Cu(100) with subsurface interstitial N, 3 N* per cell, areal density 5.1 nm⁻², weakest-binding one moved to its minimum-energy site in the first 2.15 Å under the surface, other N* staying adsorbed by rev-vdW-DF2 -> N vibrational frequency (lowest of three modes, frozen lattice) 362 cm⁻¹, median of the three nitrogen vibration frequencies in the rigid-lattice approximation 445 cm⁻¹, vibrational wavenumber of N in the frozen host (highest of its three modes) 608 cm⁻¹
interstitial N in the subsurface of Si-terminated tetragonal WSi₂(112), 4 N* per cell, areal density 4.8 nm⁻², weakest-binding one moved to its minimum-energy site in the first 2.15 Å under the surface, other N* staying adsorbed by rev-vdW-DF2 -> N vibrational frequency (lowest of three modes, frozen lattice) 355 cm⁻¹, median of the three nitrogen vibration frequencies in the rigid-lattice approximation 407 cm⁻¹, vibrational wavenumber of N in the frozen host (highest of its three modes) 788 cm⁻¹
N_i below the Mo/Si-terminated tetragonal MoSi₂(110) surface (subsurface interstitial), 3 N* per cell, areal density 5.6 nm⁻², weakest-binding one moved to its minimum-energy site in the first 2.15 Å under the surface, other N* staying adsorbed by rev-vdW-DF2 (remark: metastable, as a structure with another adatom moved lies lower) -> N vibrational frequency (lowest of three modes, frozen lattice) 397 cm⁻¹, median of the three nitrogen vibration frequencies in the rigid-lattice approximation 455 cm⁻¹, vibrational wavenumber of N in the frozen host (highest of its three modes) 628 cm⁻¹
subsurface interstitial N under the Al-terminated γ-TiAl(110) surface, indices of the four-atom cell, 1.5 N atoms/nm², most stable site up to 2.15 Å deep by rev-vdW-DF2 -> N vibrational frequency (lowest of three modes, frozen lattice) 413 cm⁻¹, median of the three nitrogen vibration frequencies in the rigid-lattice approximation 535 cm⁻¹, vibrational wavenumber of N in the frozen host (highest of its three modes) 579 cm⁻¹